## calcium europium nitride CaEu₄N₃ [C2/m]
r²SCAN results
formation enthalpy: -0.96 eV atom⁻¹

## YBO₃ [P2₁2₁2₁]
HSE06 results
calculated band gap: 6.98 eV